Q: What does HSE06-D3(BJ)//r2SCAN+rVV10 give for the reaction Mo(cht)(CO)2* + H2 → Mo(cht)(CO)(H2)* + CO on Si(100)-(2×1), with one H on each dimer atom, carrying the product of Mo(cht)(CO)3 → Mo(cht)(CO)2* + CO (1.18 nm² cell) (remark: not checked against measurements; the saddle may be that of another motion)?
A: The activation barrier from the adsorbed state is 1.87 eV and the ΔE‡ relative to the separated reactants is 1.80 eV.